With PET-MAD-S 1.6 (machine-learned potential), we obtain for TiGe₃O₈ (space group No. 21) an alloy formation enthalpy from the I41/amd parent compounds TiO₂ and GeO₂ of 17.72 meV/atom.